Sr4Hf3O10 in the Ruddlesden-Popper structure ((001) film at +2% biaxial strain, space group P21/c) was studied in DFT (LDA) (remark: not checked against measurements; the Ruddlesden-Popper cell can't hold tilts that may lower it), where its energy of the strained cell relative to the stress-free cell equals 162.9 meV per formula unit and its ½(σ_11 + σ_22) in the film plane (positive when tensile) equals 5.6 GPa.